Calculations on Si_{Sb} in a sheet of BiSbTe₃ (under +0.8% of biaxial strain in its plane, 25% Si) with DFT-LDA (remark: doubtful: the moment doesn't fit the electron count, so bands are partly filled on this k-mesh) yield a net spin moment of the cell of 0.767 μB and a largest spin moment on one atom of 0.118 μB. With rVV10, we obtain for Br substituting for Te (next to 3 Bi) in GeBi2Te4 (space group R3m) (1 in 16) a lattice constant a of 4.427 Å, a lattice constant c of 42.33 Å, a mean distance from the doped site to its 3 nearest neighbours of 3.103 Å and a change in volume per atom of 0.308 %. With DFT-LDA, we obtain for IrPtGe₂ (space group Pmn2₁) a volume of 15.4 Å³ per atom. With DFT (PBE), we obtain for Va_{Ti}× (next to 3 Ti, 12 W and 1 Zr) in HfZrTi₂W₈ (space group P3m1) (36-atom cell) a mean outward shift of the defect site's first shell of neighbours of 0.013 Å and a largest shift of a host atom of 0.046 Å. Calculations on an ultrathin sheet of ScBi₂SbTe₆ with WC yield a computed widest gap near the Fermi level of 0.959 eV and a computed gap between filled and empty levels of 0.959 eV. Calculations on Pb₄SnSe₅ (space group R3̄m) with LAK (remark: doubtful: it includes the strain energy of another functional's geometry) yield a formation energy of -0.58 eV per atom. In the lab, Pd (Fm-3m) shows a work function of 4.97 eV (after 1000 h outgassing at 900 K, photoelectric). Calculations on Pd (001) (21.3 Å film) with WC yield a work function of 5.07 eV. With DFT (PBE), we obtain for RuPtGeSi (001) (space group P2₁) (4.9 Å film) a work function of 4.39 eV.